First-principles data

HfNb3C2N2 in Cm; DFT-PBEsol; Debye temperature (elastic): 597.6 K
HfSc7As4 in #121; DFT-PBEsol; Debye temperature (elastic): 398.4 K
AcHO2 in #4; DFT-PBEsol; Debye temperature (elastic): 300.7 K
Zr2O in #58; DFT-HSE06; Debye temperature (elastic): 523.1 K
Cd2Pb2PAs3 in #5; DFT-PBEsol; Debye temperature (elastic): 191.7 K
ZrCoSi3 in #65; DFT-PBEsol; Debye temperature (elastic): 582.5 K
CoPtCu12 in #148; MACE-MPA-0 (machine-learned potential) (remark: not the ground state); Debye temperature (elastic): 329.0 K
Y2ZnSn in #11; DFT-PBEsol; Debye temperature (elastic): 276.4 K
Sn2Si7C in R3m; DFT-PBEsol; Debye temperature (elastic): 442.4 K
RbNaCuP in P21/m; DFT-PBEsol; Debye temperature (elastic): 206.2 K
Mo3Ga2B2 in #71; SevenNet-0 (machine-learned potential); Debye temperature (elastic): 369.8 K
Y2Ag2Te3Se in P-3m1; MACE-MPA-0 (machine-learned potential); Debye temperature (elastic): 184.0 K
Sc8Te9Se3 in Pm; PET-MAD-S 1.6 (machine-learned potential); Debye temperature (elastic): 224.5 K
ordered AlAs0.6Sb0.4 in #8; PET-OMat-S+D3(BJ) (machine-learned potential); Debye temperature (elastic): 332.7 K
Si2GeO6 in #5; MACE-MPA-0 (machine-learned potential); Debye temperature (elastic): 485.1 K
Ti2ZrNi4Si4 in #71; DFT-HSE06; Debye temperature (elastic): 613.8 K